First-principles data

Ge2ZrSiO6 (Pmm2, #25) was studied in r2SCAN, where its calculated smallest valence-to-conduction band gap at the same k-point equals 2.688 eV.

CsSe2O6 (R-3m, #166) (in the CsTe2O6 lattice) was studied in PBE, where its mean NN distance equals 2.094 angstrom and its mean Se-site bond distance (CN = 6) equals 2.005 angstrom.

NiZrGe2 (Pmn21, #31) (under biaxial strain of -1% in the (010) plane) was studied in MACE-MPA-0 (machine-learned potential), where its elastic strain energy equals 1.621 meV per atom and its direction-averaged in-plane stress σip (positive for tension) equals -1.600 GPa.

CrWN2 (P3m1, #156) was studied in PBEsol (remark: doubtful), where its density of states at the Fermi energy equals 0.506 states/eV per atom.